DFT results

crystal & space group & theory & remark & theoretical energy band gap [eV] & experiment \\
\hline
Ag$_{3}$GaAl$_{2}$ & Pmmn, No. 59 & r²SCAN & - & 0.0 & - \\
rhombohedral NaAsF$_{6}$ & - & HSE & - & 8.3 & - \\
Rb2RhS2 & Immm & HSE & - & 1.4 & - \\
L10 NiCu & P4/mmm, No. 123 & r²SCAN & - & 0.0 & - \\
KBiTe$_{2}$ & R$\bar{3}$m, No. 166 & r2SCAN+rVV10 & - & 1.4 & - \\
CaCuAlSi$_{2}$ & I$\bar{4}$m2, No. 119 & r²SCAN & - & 0.0 & - \\
K$_{3}$Er$_{3}$ZrSe$_{8}$ & R$\bar{3}$m, No. 166 & HSE & 4f levels left out & 2.2 & - \\
LiHg$_{3}$ & P6$_{3}$/mmc, No. 194 & r²SCAN & - & 0.0 & band gap = 0 eV (DO_19, a metal, no gap) \\
Am$_{2}$ClF$_{6}$ & C2/m, No. 12 & HSE & - & 0.3 & - \\
Ba$_{2}$FeV$_{2}$O$_{9}$ & P2$_{1}$/m, No. 11 & HSE & - & 1.8 & - \\
VN$_{3}$S$_{2}$Cl$_{2}$ & P$\bar{1}$, No. 2 & HSE & - & 1.7 & - \\
TlCrVCl6 & P-31c & HSE & - & 1.8 & - \\